Simulation summary

| Crystal | Symmetry | Method | net spin moment [μB/atom] |
|---|---|---|---|
| Se₂Si₃TeZr₃ | #35 | r²SCAN+rVV10 | 0.0 |
| B₆LiNa₂Si₂ | #164 | r²SCAN+rVV10 | 0.0 |